DFT results

Compound & Symmetry & Case & measured & Functional & Remark & Result \\
\hline
orthorhombic perovskite BaPbO$_3$ & - & substitutional selenium on the oxygen site (SeO) (5-fold site), site fraction 1/18 & - & HISS & - & theoretical widest gap near the Fermi level 0.760 eV; theoretical gap between filled and empty levels 0.760 eV \\
Li$_4$Ca$_3$Si$_2$N$_6$ & C2/m, monoclinic & neutral silicon antisite on the lithium site (SiLi), supercell of 30 atoms & - & r2SCAN+D3(BJ)-ATM & - & theoretical widest gap near the Fermi level 1.713 eV; theoretical gap between filled and empty levels 0.000 eV \\
Pb3CdTe4 & R-3m & - & - & LDA & - & theoretical widest gap near the Fermi level 0.352 eV; theoretical gap between filled and empty levels 0.352 eV \\
Rb$_3$PtH$_5$ & P4/mbm, tetragonal & neutral missing hydrogen atom (VH) (6-fold site), supercell of 36 atoms & - & HSE06 & - & theoretical widest gap near the Fermi level 2.765 eV; theoretical gap between filled and empty levels 0.675 eV; net spin moment of the cell 1 μB; largest spin moment on one atom 0.020 μB \\
HgAl$_2$Po$_4$ & I-4, tetragonal & substitutional tellurium on the polonium site (TePo), site fraction 1/20 & - & DD-r2SCANH & - & theoretical widest gap near the Fermi level 1.055 eV; theoretical gap between filled and empty levels 1.055 eV \\
Pb3O4 & P42/mbc & Si substituting for Pb (6-fold site), 1 in 12 & undoped Pb3O4 (red lead, P42/mbc): band gap 2.25 eV & TASK & - & theoretical widest gap near the Fermi level 1.859 eV; theoretical gap between filled and empty levels 1.859 eV \\
WCl$_3$Br & C2/m, monoclinic & substitutional iodine on the chlorine site (ICl) (2-fold site), 4.17% I-doped & - & TASK & - & theoretical widest gap near the Fermi level 1.126 eV; theoretical gap between filled and empty levels 0.498 eV \\
RbTlO & C2/m & neutral O vacancy, 36-atom cell & - & RS-DDH & doubtful & theoretical widest gap near the Fermi level 1.546 eV \\
Ga$_4$Al$_2$P$_3$Sb$_3$ & P3m1, trigonal & - & - & B3LYP & - & theoretical widest gap near the Fermi level 0.520 eV; theoretical gap between filled and empty levels 0.520 eV \\
Sr$_2$TiPtO$_6$ & I4/m, tetragonal & substitutional gallium on the platinum site (GaPt), site fraction 1/4 & - & HSE06 & - & theoretical widest gap near the Fermi level 2.477 eV; theoretical gap between filled and empty levels 0.000 eV; largest spin moment on one atom 0.198 μB \\
YSc2InN4 & P2/m & neutral N vacancy (next to 2 In, 3 Sc and 1 Y), 32-atom cell & - & rev-vdW-DF2 & - & theoretical widest gap near the Fermi level 0.423 eV; theoretical gap between filled and empty levels 0.000 eV \\
Ge2As2Te5 & P-3m1 & Sn substituting for Ge, 12.5% Sn & - & HSE06 & - & theoretical widest gap near the Fermi level 0.482 eV; theoretical gap between filled and empty levels 0.482 eV \\
In$_3$Al$_4$N$_7$ & Imm2, orthorhombic & substitutional phosphorus on the nitrogen site (PN) (next to 3 Al and 1 In), site fraction 1/14 & - & mBEEF & - & theoretical widest gap near the Fermi level 1.092 eV; theoretical gap between filled and empty levels 1.092 eV \\
InAl$_3$N$_4$ & Pm, monoclinic & neutral missing nitrogen atom (VN) (site 4 of 8), supercell of 32 atoms & - & HSE06 & - & theoretical widest gap near the Fermi level 2.273 eV; theoretical gap between filled and empty levels 0.478 eV; net spin moment of the cell 1 μB; largest spin moment on one atom 0.052 μB \\
AgTl$_3$Te$_2$ & P2$_1$/c, monoclinic & neutral tellurium antisite on the thallium site (TeTl) (8-fold site), supercell of 24 atoms & - & HSE06 & - & theoretical widest gap near the Fermi level 0.833 eV; theoretical gap between filled and empty levels 0.000 eV \\
ScIn$_6$GaN$_8$ & C2/m, monoclinic & neutral missing indium atom (VIn) (site 1 of 3), supercell of 32 atoms & - & HSE06 & - & theoretical widest gap near the Fermi level 1.316 eV; theoretical gap between filled and empty levels 0.000 eV \\
scheelite-type BaWO$_4$ & I4$_1$/a, tetragonal & substitutional manganese on the tungsten site (MnW), site fraction 1/4 & - & GW (G0W0@r2SCAN) & doubtful & theoretical widest gap near the Fermi level 2.412 eV \\
ZrSi$_2$O$_6$ & C2/c, monoclinic & - & - & HISS & - & theoretical widest gap near the Fermi level 7.841 eV; theoretical gap between filled and empty levels 7.841 eV \\
MgC$_2$ & P4$_2$/mnm, tetragonal & substitutional lead on the magnesium site (PbMg), site fraction 1/16 & - & DD-r2SCANH & - & theoretical widest gap near the Fermi level 3.120 eV; theoretical gap between filled and empty levels 3.120 eV \\
AgInGeS4 & I-4 & - & - & r2SCAN & - & theoretical widest gap near the Fermi level 2.001 eV; theoretical gap between filled and empty levels 2.001 eV \\
Ge$_3$Si$_{13}$ & Pmm2, orthorhombic & - & - & GW (G0W0@r2SCAN) & - & theoretical widest gap near the Fermi level 1.001 eV; theoretical gap between filled and empty levels 1.001 eV \\
Ag2HPS4 & P1 & As substituting for P, 1 in 4 & - & AM05 & - & theoretical widest gap near the Fermi level 1.364 eV; theoretical gap between filled and empty levels 1.364 eV \\
InGa$_3$As$_4$ & P3m1, trigonal & substitutional lead on the indium site (PbIn), site fraction 1/4 & In0.25Ga0.75As (alloy, F-43m): band gap 1.18 eV (film, strained on GaAs, optical measurement) & HSE06 & - & theoretical widest gap near the Fermi level 0.297 eV; theoretical gap between filled and empty levels 0.000 eV \\
K3Ag3Sb2 & R-3m & Bi substituting for Sb, 1 in 8 & - & HISS+SOC & - & theoretical widest gap near the Fermi level 1.614 eV; theoretical gap between filled and empty levels 1.614 eV \\